Calculated properties

Pd(111)/spinel-type ZnAl2O4(001) interface
functional: r2SCAN+rVV10 with HSE06 band edges
electron barrier: 3.23 eV

perovskite Ti3AlN(110)/tetragonal ZnSnAs2(110)
functional: r2SCAN+rVV10 with HSE06 band edges
remark: this method failed a lab check: a barrier's change between two metals on one substrate
electron barrier: 0.42 eV
hole barrier: 0.23 eV

trigonal Co2AlSi2(01-11)/orthorhombic Na2PtO2(001)
functional: r2SCAN+rVV10 with HSE06 band edges
remark: this method failed a lab check: a barrier's change between two metals on one substrate
electron barrier: 1.06 eV
hole barrier: 2.13 eV

amorphous Zr0.6Si0.4O1.71N0.19 on 4H-SiC
functional: r2SCAN with hybrid band edges
remark: a learned potential made the glass; this method failed a lab check: barrier for electrons
electron barrier: 0.963 eV

full-Heusler Co2FeAl(111)/C54 RuAl2(001)
functional: r2SCAN+rVV10 with HSE06 band edges
remark: this method failed a lab check: a barrier's change between two metals on one substrate
electron barrier: 0.84 eV
hole barrier: -0.25 eV

cubic Fe(100)/tetragonal SrS2(112)
functional: r2SCAN+rVV10 with HSE06 band edges
remark: this method failed a lab check: a barrier's change between two metals on one substrate
electron barrier: 0.89 eV
hole barrier: 1.49 eV

a-Y0.7La0.3O1.5/GaN
functional: r2SCAN with hybrid band edges
remark: a learned potential made the glass; this method failed a lab check: barrier for electrons
electron barrier: 1.531 eV

Pd(111)/calcite-type MgCO3(10−14) interface
functional: r2SCAN+rVV10 with HSE06 band edges
electron barrier: 3.22 eV

a-Lu2O3/InSb
functional: r2SCAN with hybrid band edges
remark: a learned potential made the glass; this method failed its lab check
electron barrier: 2.969 eV
hole barrier: 2.509 eV

film of AuGa2 on CdZnTe2(001)
functional: r2SCAN with HSE06 band edges
remark: this method failed a lab check: a barrier's change between two contacts on one III–V crystal; this method failed a lab check: a barrier's change between two nitrides or other such compounds on Si or Ge
electron barrier: 0.57 eV
hole barrier: 0.91 eV

monolayer SnSe on In(101)
functional: r2SCAN+rVV10 with HSE06 band edges
remark: this method failed a lab check: a barrier's change between two contacts, against spectra
electron barrier: 0.581 eV
hole barrier: 0.964 eV

film of Ni3Si on CdTe(001)
functional: r2SCAN with HSE06 band edges
remark: this method failed its lab check
electron barrier: 0.20 eV
hole barrier: 1.05 eV

Ru(0001)/zircon-type HfSiO4(100) interface
functional: r2SCAN+rVV10 with HSE06 band edges
electron barrier: 2.98 eV

film of MoNi3 on 4H-SiC(0001)
functional: r2SCAN with HSE06 band edges
remark: this method failed its lab check
electron barrier: 1.52 eV
hole barrier: 1.61 eV

film of Nb6C5 on AlGaN2(10-10)
functional: r2SCAN with HSE06 band edges
remark: this method failed its lab check
electron barrier: 1.58 eV
hole barrier: 2.60 eV

film of WRh3 on 4H-SiC(0001)
functional: r2SCAN with HSE06 band edges
remark: this method failed its lab check
electron barrier: 1.81 eV
hole barrier: 1.33 eV

Pnma Ru2Si(001) on P63/m Si3N4(10-10)
functional: r2SCAN+rVV10 with HSE06 band edges
remark: this method failed a lab check: a barrier's change between two metals on one substrate
electron barrier: 3.82 eV
hole barrier: 1.97 eV

film of Y3Si5 on Si(110), with segregated As
functional: r2SCAN with HSE06 band edges
remark: this method failed its lab check
electron barrier: 0.24 eV
hole barrier: 0.88 eV

TaSi2 on Si(001), with segregated Ba
functional: r2SCAN with HSE06 band edges
remark: this method failed its lab check
electron barrier: 0.20 eV
hole barrier: 0.92 eV

TaN(10-11) [P-62m]/cubic Cu3TaSe4(110)
functional: r2SCAN+rVV10 with HSE06 band edges
remark: this method failed a lab check: a barrier's change between two metals on one substrate
electron barrier: 1.24 eV
hole barrier: 1.15 eV

Bi(0001)/wurtzite-type ZnO(10−10) interface
functional: r2SCAN+rVV10 with HSE06 band edges
electron barrier: 0.35 eV

face-centered cubic Rh(111)/trigonal SiO2(10-10)
functional: r2SCAN+rVV10 with HSE06 band edges
remark: this method failed a lab check: a barrier's change between two metals on one substrate
electron barrier: 3.98 eV
hole barrier: 3.88 eV

HfC on ZnO(10-10)
functional: r2SCAN with HSE06 band edges
remark: this method failed its lab check
electron barrier: -0.41 eV
hole barrier: 2.91 eV

As_Ge or As_Si substitutional defect at the NiSi0.5Ge0.5(10-1)/Si0.5Ge0.5(111) interface, 1.88×10¹⁴ per cm²
functional: r2SCAN
remark: an idealized interface; this method failed its lab check
electron barrier: 0.39 eV
hole barrier: 0.21 eV